| formula | case | functional | remark | ²⁷Al principal hyperfine constant Aii (smallest in magnitude) [MHz] | intermediate-magnitude principal component of A(²⁷Al) [MHz] | largest-magnitude principal component of A(²⁷Al) [MHz] |
|---|---|---|---|---|---|---|
| sapphire (alumina) | Fe_Al, charge -2, spin 3/2, about C3 symmetry, nucleus: Al with 6 O at 1.83 to 1.99 Å, 3.38 Å from the atom with the most spin, mean of 3 alike | DFT-HSE06 | the isotropic part lacks core polarization | -0.15 | -0.27 | 1.39 |